Simulation summary

orthorhombic LaCuGaAl2 in Imm2, No. 44
functional: DFT (PBEsol)
intrinsic resistivity at 300 K: 15 micro-ohm cm

orthorhombic CuSbTe in Pmn21, No. 31
functional: DFT (r2SCAN)
intrinsic resistivity at 300 K: 33 micro-ohm cm

Nb2TaMo4 in R3m
functional: DFT (r2SCAN)
intrinsic resistivity at 300 K: 6 micro-ohm cm

rhombohedral La2NCl in R-3m, No. 166, in the La2CCl lattice
functional: DFT (r2SCAN)
remark: doubtful
intrinsic resistivity at 300 K: 82 micro-ohm cm

rhombohedral Sr2Ir3Cu in R-3m, No. 166
functional: DFT (PBEsol)
intrinsic resistivity at 300 K: 95 micro-ohm cm

tetragonal IrRh2Zn in I4/mmm, No. 139
functional: DFT (r2SCAN)
intrinsic resistivity at 300 K: 10 micro-ohm cm

hexagonal SrIrZn in P-6m2, No. 187
functional: DFT (r2SCAN)
intrinsic resistivity at 300 K: 8 micro-ohm cm

Nb3Au2 in I4/mmm
functional: DFT (PBEsol)
intrinsic resistivity at 300 K: 25 micro-ohm cm

orthorhombic NbAu in Pmma, No. 51
functional: DFT (PBEsol)
intrinsic resistivity at 300 K: 17 micro-ohm cm

orthorhombic LaZnSi in Pmmm, No. 47
functional: DFT (PBEsol)
intrinsic resistivity at 300 K: 63 micro-ohm cm

Y2PtP in Amm2
functional: DFT (PBEsol)
intrinsic resistivity at 300 K: 31 micro-ohm cm

trigonal In3TeIS in P3m1, No. 156
functional: DFT (PBEsol)
intrinsic resistivity at 300 K: 304 micro-ohm cm

hexagonal Zr2CdC in P63/mmc, No. 194
functional: DFT (r2SCAN)
intrinsic resistivity at 300 K: 27 micro-ohm cm

tetragonal Ba4CuZn in P4/mmm, No. 123, in the Ba4AgZn lattice
functional: DFT (r2SCAN)
intrinsic resistivity at 300 K: 79 micro-ohm cm

orthorhombic LaYPd2 in Amm2, No. 38
functional: DFT (PBEsol)
intrinsic resistivity at 300 K: 21 micro-ohm cm

trigonal Co2Ga2Ge in P-3m1, No. 164
functional: DFT (r2SCAN)
intrinsic resistivity at 300 K: 13 micro-ohm cm